Crystal & Symmetry & Theory & Remark & Polycrystalline shear wave velocity [km s⁻¹] & Debye temperature derived from elastic moduli [K] \\
\hline
Mg5ZnGe3O12 & P1 & SevenNet-l3i5 (machine-learned potential) & - & 2.955 & 413.0 \\
monoclinic MgPb$_6$S$_7$ & C2/m & DFT (PBEsol) & - & 2.058 & 234.3 \\
monoclinic Y$_2$PbTe$_4$ & C2/m & DFT (PBEsol) & - & 1.641 & 166.3 \\
tetragonal Ta$_2$AgPd$_3$Cu$_2$ & I4/mmm & EAM (force field) & doubtful: it relaxed to a cell whose proportions differ from the given one's by over 8% & 1.411 & 190.6 \\